{"compound": "Sn₂ZnPdSr", "system": "(100) surface slab, about 9 Å thick (on the ordered crystal's own axes), with Ni for the outermost Pd", "method": "DFT-HSE06", "work function [eV]": 3.81}